## Na6Mn2C2AsPO14 (Pm)
optB86b-vdW results
electron effective mass m*: 0.57 mₑ

## BeO6Zn5 (#157)
mBJ results
electron effective mass m*: 0.37 mₑ

## Hf3S5Se (#8)
rVV10 results
remark: doubtful
electron effective mass m*: 0.54 mₑ

## AlGa2NP2 (#44)
PBEsol results
electron effective mass m*: 0.11 mₑ

## Hg2Mg5S4Se4Zn (#44)
PBEsol results
electron effective mass m*: 0.14 mₑ

## Ge5SSe2Te2 (#8)
PBEsol results
remark: doubtful: the gap is so narrow that the bands may be inverted
electron effective mass m*: 0.12 mₑ

## GeO8SiSn2 (#47)
SCAN results
electron effective mass m*: 0.25 mₑ

## Mg2CdZnSO3 (Pm)
LDA results
electron effective mass m*: 0.22 mₑ